Computed values

O2SSrZr in P4mm; DFT (r2SCAN); electron eff. mass (ab plane): 1.9 m₀; effective electron mass in the c direction: 0.23 m₀
C7H6FNO4 in C2/c; r2SCAN+rVV10; me* (12° from a*): 2.5 m₀; electron effective mass along b: 5.8 m₀; electron effective mass along a direction 12° from [001]: 6.4 m₀
AuCsSe3Si in C2/m; r2SCAN+rVV10; electron effective mass along b: 0.25 m₀; electron effective mass along a direction 3° from [001]: 0.58 m₀; me* (3° from a*): 3.0 m₀
C3H4BrN3O3Pb in Pna21; r2SCAN+rVV10; effective electron mass in the c direction: 3.7 m₀; electron effective mass along the a axis: 12 m₀
BeBi2Fr4 in R-3m; r2SCAN+rVV10; electron eff. mass (ab plane): 0.21 m₀; effective electron mass in the c direction: 0.22 m₀
IInPbSe in R3m; r2SCAN+rVV10; electron eff. mass (ab plane): 0.36 m₀; effective electron mass in the c direction: 0.61 m₀
H3NRb2Sn2 in P21/c; r2SCAN+rVV10; electron effective mass along b: 0.34 m₀; effective electron mass in the c direction: 0.38 m₀; effective electron mass along a*: 0.53 m₀
AgBr6Rb in P-1; r2SCAN+rVV10; effective mass mn* for electrons 18° away from [11−1]: 0.13 m₀; effective mass mn* for electrons 17° away from [011]: 3.5 m₀
AsS3Sr in P1; r2SCAN+rVV10; effective mass mn* for electrons 3° away from [011]: 0.59 m₀; effective mass mn* for electrons 17° away from [1−11]: 1.4 m₀; electron effective mass along a direction 24° from [100]: 3.0 m₀
Tl4VBr7 in C2/m; r2SCAN+U+rVV10; effective electron mass in the c direction: 13 m₀; electron effective mass along b: 38 m₀
orthorhombic Bi4O12Ti3 in Aea2; DFT (r2SCAN); effective electron mass in the c direction: 0.95 m₀; electron effective mass along b: 0.96 m₀
KNbO4Tl2 in Pmn21; r2SCAN+rVV10; electron effective mass along the a axis: 0.57 m₀; effective electron mass in the c direction: 0.76 m₀; electron effective mass along b: 1.2 m₀
AgH2K in I-42d; DFT (r2SCAN); electron eff. mass (ab plane): 0.48 m₀; effective electron mass in the c direction: 0.38 m₀
CaO4Y2 in Pnma; DFT (r2SCAN); electron effective mass along b: 0.76 m₀; effective electron mass in the c direction: 0.92 m₀; electron effective mass along the a axis: 1.4 m₀
Ag2Cl6CoMn in R3; r2SCAN+U; electron eff. mass (ab plane): 14 m₀
CrF6Li4 in P21/c; r2SCAN+U; electron effective mass along the a axis: 10 m₀; electron effective mass along b: 10 m₀
Cl4Cs2I2Pd in I4/mmm; r2SCAN+rVV10; electron eff. mass (ab plane): 2.5 m₀; effective electron mass in the c direction: 0.074 m₀
CuF6Mg in P312; DFT (r2SCAN); electron eff. mass (ab plane): 8.7 m₀; effective electron mass in the c direction: 5.3 m₀
Nd6O12W in R-3; DFT (r2SCAN); electron eff. mass (ab plane): 15 m₀; effective electron mass in the c direction: 5.7 m₀
Br8CaRb6 in R-3; r2SCAN+rVV10; electron eff. mass (ab plane): 0.41 m₀; effective electron mass in the c direction: 0.38 m₀
FeLi2O7P2 in P21; r2SCAN+U; electron effective mass along the a axis: 15 m₀
Cs5O6Os in C2/m; DFT (r2SCAN); effective mass mn* for electrons 2° away from [101]: 1.8 m₀; effective mass mn* for electrons 4° away from [10−1]: 3.4 m₀; electron effective mass along b: 8.0 m₀
Na4Au2SbAs in Amm2; DFT (r2SCAN); electron effective mass along the a axis: 0.087 m₀; electron effective mass along b: 0.49 m₀; effective electron mass in the c direction: 0.76 m₀
CrF4Sr in C2/c; r2SCAN+U; electron effective mass along b: 8.3 m₀; electron effective mass along a direction 17° from [001]: 16 m₀; me* (17° from a*): 27 m₀
As2GaK2Na in Ibam; r2SCAN+rVV10; effective electron mass in the c direction: 0.19 m₀; electron effective mass along the a axis: 0.21 m₀; electron effective mass along b: 0.23 m₀
Fe3O10Sr4 in P-1; r2SCAN+U; effective electron mass along a direction 19° from [010]: 0.78 m₀; effective mass mn* for electrons 20° away from [01−1]: 1.7 m₀; me* (21° from a*): 2.6 m₀
C6H2Ag2N2O4 in P43; r2SCAN+rVV10; electron eff. mass (ab plane): 7.8 m₀; effective electron mass in the c direction: 5.7 m₀
CoO6PdSr2 in P-1; r2SCAN+U; effective mass mn* for electrons 14° away from [1−10]: 3.6 m₀; effective mass mn* for electrons 19° away from [110]: 13 m₀; electron effective mass along a direction 10° from [001]: 31 m₀
Br2PdSe in P-1; r2SCAN+rVV10; me* at 20° from the (010) plane normal: 0.45 m₀; electron effective mass along a direction 16° from [001]: 0.96 m₀; electron effective mass along a direction 16° from [100]: 1.1 m₀
PtSi64 in R-3m; DFT (r2SCAN); electron eff. mass (ab plane): 0.41 m₀; effective electron mass in the c direction: 0.34 m₀
Br8CsGa2Hg in R-3; r2SCAN+rVV10; electron eff. mass (ab plane): 2.8 m₀
Cl2Cs2F4Hf in C2/m; r2SCAN+rVV10; effective electron mass m*e (∥ [10−1]): 2.0 m₀; electron effective mass along b: 6.0 m₀; effective mass of electrons at an angle of 23° to the normal of the ab plane: 8.2 m₀